r²SCAN predicts that HfO2 in the polar orthorhombic (Pca2₁) phase with anion-site N (3.12%) and compensating vacancies on 1.56% of the O sites (clamped to the polar phase's (111) plane at +2% biaxial strain, in its own lowest orientation, Hf32O61N2 cell) (remark: not checked against measurements) has an energy above the polar Pca2_1 film of 0.0 meV per formula unit. PBEsol gives polar o-HfO2 with 6.25% of the cations replaced by Y and 1.56% of the O sites left vacant as compensation (clamped to the polar phase's (001) plane at +3% biaxial strain, in its own lowest orientation, one quasi-random Hf30Y2O63 cell) (remark: not checked against measurements) an energy above the polar Pca2_1 film of -24.9 meV per formula unit. HSE06 on r²SCAN+rVV10 geometries predicts that non-polar orthorhombic (Pbcn) HfO2 with In on 6.25% of the cation sites and compensating vacancies on 1.56% of the O sites (clamped to the polar phase's (001) plane at -2% biaxial strain, in its own lowest orientation, one quasi-random Hf30In2O63 cell) (remark: not checked against measurements) has an energy above the polar Pca2_1 film of -28.4 meV per formula unit. r²SCAN+rVV10 predicts that polar orthorhombic (Pca21) Hf0.5Zr0.5O2 with Ba on 3.12% of the cation sites and compensating vacancies on 1.56% of the O sites (clamped to the polar phase's (111) plane at +2% biaxial strain, in its own lowest orientation, one quasi-random Zr16Hf15BaO63 cell) (remark: not checked against measurements) has an energy above the polar Pca2_1 film of 0.0 meV per formula unit. HSE06 on r²SCAN+rVV10 geometries predicts that polar o-Hf0.5Zr0.5O2 with 12.5% of the cations replaced by Ga and 3.12% of the O sites left vacant as compensation (clamped to the polar phase's (001) plane at +2% biaxial strain, in its own lowest orientation, one quasi-random Hf14Zr14Ga4O62 cell) (remark: not checked against measurements; the polar phase is strongly distorted) has an energy above the polar Pca2_1 film of -12.7 meV per formula unit. r²SCAN gives monoclinic P21/c ZrO2 with 6.25% cation-site La doping and 1.56% of O sites vacant for charge compensation (clamped to the polar phase's (001) plane at +2% biaxial strain, in its own lowest orientation, one quasi-random Zr30La2O63 cell) (remark: not checked against measurements) an energy above the polar Pca2_1 film of -49.6 meV per formula unit. PBEsol predicts that antipolar orthorhombic (Pbca) HfO2 with Al on 6.25% of the cation sites and Nb on 6.25% of the cation sites (clamped to the polar phase's (001) plane at 0% biaxial strain, in its own lowest orientation, one quasi-random Hf28Al2Nb2O64 cell) (remark: not checked against measurements) has an energy above the polar Pca2_1 film of 7.8 meV per formula unit. HSE06 on r²SCAN+rVV10 geometries gives antipolar orthorhombic Hf0.5Zr0.5O2 (Pbca) with 3.12% N substitution on the anion sublattice and 1.56% compensating vacancies on the O sublattice (clamped to the polar phase's (001) plane at 0% biaxial strain, in its own lowest orientation, one quasi-random Hf16Zr16O61N2 cell) (remark: not checked against measurements) an energy above the polar Pca2_1 film of -6.9 meV per formula unit.